First-principles data

Within r²SCAN+rVV10, a surface Hf atom (bonded to 4 O, 2 F and H; 1.1 Å below the adsorbate-free surface's top heavy atom) beside intact adsorbed SiH4 on fluorinated monoclinic HfO2(001) surface with 7.6 bridging F atoms per nm² (adsorbed at a surface density of 0.95 × 10¹⁴ per cm²) (remark: one of several forms of this termination; the surface is metastable, as it has a lower form) is found to have a smallest bonded Hf–O distance of 1.93 Å, a largest bonded Hf–O distance of 2.19 Å, a smallest bonded Hf–F distance of 2.09 Å, a largest bonded Hf–F distance of 2.14 Å and a Hf-H bond distance of 2.27 Å.